Simulation summary

formula  space group  case  method  formation energy from the elements [eV per atom]
AgTaS3  Cmcm  -  r²SCAN  -0.8
GeTaWS7  Pmc21  -  r2SCAN+rVV10  -0.5
SrW5Ge3  P21/m  -  r²SCAN  -0.1
Sc2VFe3  P63/mmc  -  r²SCAN  -0.1
AuScTe3  Cm  no spin  r2SCAN+rVV10  -0.7
La3GaP4  R3m  -  r2SCAN+rVV10  -1.3
CoMoF7  P1  -  r2SCAN+U+rVV10  -2.5
AuSb2O6  P-1  -  r2SCAN+rVV10  -1.1
In2AlN2  Pm  -  r²SCAN  -0.6
TiTaMn2Ge2  P-62m  -  r²SCAN  -0.5
SrCaMoTe4  Pbam  -  r²SCAN  -1.0
Ba2GaSe3  P-1  -  r²SCAN  -1.8
MnCo2Ru2B  P63/mmc  -  r²SCAN  0.1
YBe[BO3(OH)](OH)  P21/c  -  r2SCAN+rVV10  -2.6
Zn2WO5  C2/m  no spin  r²SCAN  -1.9
Cu6Sn  P-3  -  r²SCAN  0.0
CaScO2  R-3m  -  r²SCAN  -3.1
Mg3AgSb3  P3m1  -  r2SCAN+rVV10  -0.3
Fe4Rh3Pd  Im-3m  -  r²SCAN  -0.2
NiPd3Cu2  P-3m1  -  PBEsol  0.0
Ca2La2O5  C2/m  -  r²SCAN  -3.4
LiLaCdTeO6  R3  -  r2SCAN+rVV10  -2.1
SrCo2Rh3  P6/mmm  -  r²SCAN  0.0
ScTiPt2  P4/mmm  -  r²SCAN  -1.1
PbAuScO5  P4212  no spin  r2SCAN+rVV10  -1.6
BePdW2O8  P42/m  -  r²SCAN  -2.0
La4Co3GeC3  Pm-3n  -  r²SCAN  -0.3
alpha-zirconium nitride bromide  -  -  r2SCAN+rVV10  -1.9
Y2ZrO5  Pnma  -  r²SCAN  -3.8
La2VO5  P21/m  -  r2SCAN+U  -3.4
Ca3Zn3Sc2S9  C2/c  -  r²SCAN  -1.7
YAu2InSe5  P1  -  r2SCAN+rVV10  -0.7